Q: What does all-electron r²SCAN ΔSCF on r²SCAN+rVV10 geometries give for a Si atom (bonded to 2 H and 2 I) of gaseous diiodosilane (SiH2I2) (in the isolated-molecule limit)?
A: The Si 2p3/2 CLS relative to Si coordinated to 4 H in an isolated SiH4 molecule is 0.85 eV.

Q: What does HSE06 hybrid DFT give for magnesium at the aluminum position (MgAl) in theta-Al2O3 (charge 0, spin 1/2, on the Al site with 6 O at a mean 1.93 Å, about C1 symmetry, nucleus: Mg with 6 O at 1.96 to 2.12 Å, part of the defect, 2.12 Å from the atom with the most spin) (remark: HSE06, which gave the structure, may spread the hole too far; the isotropic part lacks core polarization)?
A: The isotropic hyperfine constant a(²⁵Mg) is 1.83 MHz and the axial component b of the ²⁵Mg hyperfine tensor (A∥ = A_iso + 2b) is -0.26 MHz.

Task: estimate the DFT (PBEsol) result for the band of the bend of OH bonded to two Hf (the higher in wavenumber of 2 such; one mode per cell) at the reacting site before the step O-H* + InMe3 → O-InMe2* + CH4 on hydroxylated monoclinic HfO2(-111), with 2.3 terminal OH and 2.3 bridging OH per nm² (1.3 nm² cell) (remark: such values missed their lab check in r2SCAN+rVV10).
Answer: wave number (harmonic) 1147 cm⁻¹

Q: What does HSE06-D3(BJ) give for the band of the bend of OH bonded to Si (mixed with the Si-O stretch of OH bonded to Si; motion of the slab's own bonds; the 3rd highest in wavenumber of 3 such; 3 modes per cell) on amorphous SiO2 with a surface OH density of 4.1 nm⁻² (in-plane cell area of 1.5 nm²) (remark: not checked against measurements; one small patch, and a learned potential made the glass; less sure, as it couples to atoms that were held)?
A: The IR band intensity per simulation cell (electric field along the surface normal) is 120 km/mol.

Q: What does r²SCAN molecular dynamics give for the recoil ejection of F from the surface of Cl-terminated Si(111) (initially one Cl per surface Si) with 2.6 Cl atoms per nm² replaced by F (F atom 0.45 Å below the topmost atom, with 1 F-Si bond to the surface, recoil along the outward surface normal, 1.15 nm² cell, 0 K) (remark: this method missed its lab check on differences between elements' cohesive energies; from the kinematics of one elastic head-on hit from behind, so not a sputtering threshold)?
A: The lowest helium ion kinetic energy that can impart the threshold recoil is 11.5 eV, the lowest neon ion kinetic energy that can impart the threshold recoil is 6.62 eV, the lowest argon ion kinetic energy that can impart the threshold recoil is 7.57 eV, the lowest krypton ion kinetic energy that can impart the threshold recoil is 11.0 eV, the lowest xenon ion kinetic energy that can impart the threshold recoil is 15.0 eV and the threshold incident electron energy Eth for knock-on ejection is 54.4 keV.

Q: What does HSE06 on r²SCAN+rVV10 geometries give for the nonpolar orthorhombic Pbcn polymorph of HfO2 at an Cr cation fraction of 12.5% and a compensating O-vacancy site fraction of 3.12% (unstressed, disorder represented by a single Hf28Cr4O62 quasirandom cell) (remark: not checked against measurements)?
A: The theoretical E_gap (counting any defect levels) is 3.64 eV.

Q: What does r2SCAN meta-GGA give for the arsenic-phosphorus pair (AsSi–PC) in 4H-CSi in P6_3mc (on the hexagonal site of C and the quasi-cubic site of Si, magnetic moment 0 μB at charge +2 and 1 μB at charge +1, metastable configuration at charge +2) (remark: the same atoms are lower as another defect; one charge is never the lowest (negative U); the pair isn't bound at some charges; from an extrapolated curve; such barriers missed their lab check, and real ones can be far lower)?
A: The height of the crossing point above the initial-state minimum in the configuration coordinate diagram, electron capture at q = +2 is 0.00 eV, the Eb (Marcus), electron capture, q = +2 is 0.00 eV and the Eb (Marcus), hole capture, q = +1 is 0.89 eV.

Task: estimate the optB88-vdW//rev-vdW-DF2 result for cyclo[CH(SiI)CHCHCHCH]* → cyclo[CH(Si)CHCHCHCH]* + I* on the Mo/Si-terminated tetragonal MoSi2(110) surface (remark: the same calculation in rev-vdW-DF2 missed its lab check; no saddle, as the path falls straight to the products).
Answer: barrier along the proposed path, relative to the adsorbed reactant 0.21 eV

Q: What does HSE06 on r²SCAN geometries give for an O atom (bonded to 2 Ga and 1 Zn at 1.85 to 1.96 Å) in amorphous Ga-Zn oxide (Ga:Zn = 1:2) (defect-free, quenched sample 7) (remark: such values missed their lab check; a learned potential made the glass)?
A: The ¹⁷O quadrupolar coupling constant C_Q is 5.45 MHz.

Task: estimate the result of a mean-field microkinetic model on optB88-vdW//rev-vdW-DF2 (worse than guessing on published processes) for thermal ALD of rhodium on Rh(111) with RhH(PF3)4 as the precursor and 1,3-cyclohexadiene as the co-reactant (doses: 10 Pa for 2 s then 100 Pa for 10 s, with 5 s purges, chd: 1,3-cyclohexadiene) (remark: this model missed its lab check; no growth of Rh, with solid Rh2P favoured; that may be false, as this functional puts deposition too far uphill; the precursor alone deposits more if its residues can form a compound; not yet steady).
Answer: net Rh deposition per ALD cycle at 200 °C 0.022 atoms/nm²

Task: estimate the r2SCAN meta-GGA result for a Ga atom (bonded to 4 O; 2.80 Å from the defect) at interstitial H (charge +1; as a hydroxyl; nearest metals Zn at 2.4 Å, Ga at 2.5 Å, Ga at 2.8 Å, Ga at 2.8 Å and Ga at 2.9 Å) in a-GaZnO (Ga:Zn = 2:1) (remark: not checked against measurements; a learned potential made the glass; includes a lasting rearrangement of the glass; without the cell's charged background, about 0.2 eV higher per unit of positive charge; with the core hole its sign may differ).
Answer: initial-state ΔBE(Ga 1s) vs. the Ga mean in the defect-free film -0.11 eV and initial-state ΔBE(Ga 1s) vs. the same atom without the defect 0.10 eV

Task: estimate the RPBE//rev-vdW-DF2 result for the reaction Ru(MeCp)2* → Ru(cyclo[C(CH2)CHCHCHCH])(MeCp)* + H* on Ru(0001) precovered with 10.1 H per nm² (1.59 nm² cell) (remark: the search may have missed a lower arrangement of the layer).
Answer: ΔETS relative to the clean surface (gas-phase reference for both) 0.32 eV

Task: estimate the HSE06 hybrid DFT result for Cd on Ga's site next to Zn on Ga's site in wurtzite GaN in P63mc (net spin 2 μB at charge 0 and 1 μB at charge -1).
Answer: generalized coordinate change ΔQ, charge states 0/-1 1.34 amu^½ Å and maximum atomic displacement between charge states 0 and -1 0.08 angstrom

Task: estimate the RPBE//r²SCAN+rVV10 result for the reaction ScI2* + F* + SiI4(g) → ScI3* + SiFI3(g) at a top Sc atom (originally bonded to 6 F) on six-coordinated surface site of ScF3(100) (surface area of 1.62 nm² per cell) (remark: not checked against measurements; a state may be metastable).
Answer: ΔE_rxn for the ligand-uptake step 1.18 eV

Task: estimate the DD-r²SCAN result for a vacancy of Ge next to interstitial H in zinc-blende SiGe in F-43m (an ordered alloy, net spin 0 μB at charge -1 and 1 μB at charge -2) (remark: the same atoms are lower as another defect; the spin is unsure).
Answer: generalized coordinate change ΔQ, charge states -1/-2 3.26 amu^½ Å and maximum atomic displacement between charge states -1 and -2 0.32 angstrom

Task: estimate the rev-vdW-DF2 result for a 2-atom titanium cluster supported on bare β-Si3N4(0001) (most stable structure found, including reactions with the surface) (remark: the same calculation in r2SCAN+rVV10 missed its lab check; it reacts with the surface, and a lower structure may well be missing; the surface is metastable, as it has a lower form).
Answer: Eb/n relative to isolated adatoms (positive = attractive) -0.59 eV, energy per atom relative to the bulk metal -1.81 eV and cluster binding energy per atom with respect to atoms in vacuum (> 0 if bound) 7.19 eV